Simulation summary

crystal, symmetry, theory, result
RuNa3H7, P4_2/mnm, r2SCAN, electron mass m* in the basal (ab) plane 0.60 m0; electron effective mass along the c axis 2.5 m0
Ba3ErNp2O9, Cm, r2SCAN, electron effective mass along the b axis 14 m0
Co2La2O5, Pnma, r2SCAN+U, electron effective mass along [100] 0.94 m0; electron effective mass along the c axis 0.97 m0; electron effective mass along the b axis 1.1 m0
CuBaTe2O7, Ama2, r2SCAN, electron effective mass along [100] 1.2 m0; electron effective mass along the c axis 1.9 m0
BaFeCr2O8, C2/m, r2SCAN+U, electron effective mass along the b axis 1.1 m0; m_n* at 2° to the bc-plane normal 1.9 m0; electron mass 2° off the c-axis 3.9 m0
BiCrO4, Cmcm, r2SCAN+U, electron effective mass along [100] 4.5 m0; electron effective mass along the b axis 4.8 m0; electron effective mass along the c axis 5.8 m0
OsRb2F8, Imm2, r2SCAN, electron effective mass along [100] 5.2 m0; electron effective mass along the c axis 9.2 m0
CsWBr6, R3m, r2SCAN+U+rVV10, electron mass m* in the basal (ab) plane 2.9 m0; electron effective mass along the c axis 2.0 m0
Mg3Si2As4, C2/c, r2SCAN, electron effective mass along the b axis 0.17 m0; m_n* at 6° to the bc-plane normal 0.31 m0; electron mass 6° off the c-axis 0.36 m0
Sn3Sr14As12, R3, r2SCAN+rVV10, electron mass m* in the basal (ab) plane 2.6 m0; electron effective mass along the c axis 1.6 m0
C8H4KNO2, P2_1/c, r2SCAN+rVV10, electron effective mass along [100] 2.7 m0; electron effective mass along the b axis 12 m0
FeRbAs2O7, P-1, r2SCAN+U, electron effective mass at 5° from [011] 38 m0
Nd4Si2O7Se3, I4_1/amd, r2SCAN, electron mass m* in the basal (ab) plane 3.2 m0; electron effective mass along the c axis 0.99 m0
USb2O6, C2/m, r2SCAN+rVV10, electron effective mass along the b axis 5.4 m0
KH3S2, Cmc2_1, r2SCAN+rVV10, electron effective mass along [100] 0.61 m0; electron effective mass along the b axis 1.1 m0; electron effective mass along the c axis 1.4 m0
URb2I4Br2, C2/m, r2SCAN+U, effective mass m_n* for electrons 2° away from the a axis 10 m0; electron effective mass along the b axis 26 m0